DFT results

- α-quartz SiO2(0001) with a geminal silanol density of 9.7 nm⁻², after 6.3 nm⁻² of surface OH was swapped for Cl, 1.44 nm² supercell: HSE06//r²SCAN+rVV10 (remark: a rebuilt layer, which a real surface needn't reach) change in vacuum level on surface modification, aligned to the potential in the slab interior 0.34 eV
- CH2CHCH* → C2H2* + CH2* on Al-terminated Ni2Al3(10-11): optB88-vdW//rev-vdW-DF2 (remark: the same calculation in rev-vdW-DF2 missed its lab check) activation energy from the adsorbed reactant 1.12 eV